Calculated properties

According to GGA-PBE, a two-dimensional crystal of SrHfTe6 has a unit-cell parameter a of 4.353 Å, a mean nearest-neighbour distance of 3.095 Å and a thickness excluding van der Waals radii of 9.285 Å.

According to r²SCAN, Ge3Si8C (Cm) (-4.5% uniaxial strain along [100]) has a unit-cell parameter a of 8.486 Å, a cell parameter along the b axis of 3.792 Å, a c-axis length of 15.06 Å, a density of 3.243 g/cm³, a mean nearest-neighbour distance of 2.212 Å and a distance from carbon to the closest atom in its first coordination shell of 1.934 Å.

According to GGA-PBEsol, TaN (P-62m) (+2% biaxial strain in the (0001) plane) has a unit-cell parameter a of 5.287 Å, a c-axis length of 2.871 Å, a density of 13.97 g/cm³, a mean nearest-neighbour distance of 2.102 Å, a distance from nitrogen to the closest atom in its first coordination shell of 2.066 Å and a largest N–ligand distance in the first coordination shell of 2.174 Å. In experiments on unstrained TaN (hexagonal, P-62m), the density is 14.1 g/cm³ (directly measured, not X-ray density). In experiments on unstrained TaN (ε, hexagonal, P-62m), a = 5.191, c = 2.906 Å.

At the GGA-PBEsol level, WMoO6 (P21) (+1% axial strain in the [100] direction) shows a unit-cell parameter a of 3.939 Å, a cell parameter along the b axis of 7.578 Å, a c-axis length of 7.391 Å, a density of 5.656 g/cm³, a mean nearest-neighbour distance of 1.789 Å and a distance from oxygen to the closest atom in its first coordination shell of 1.731 Å.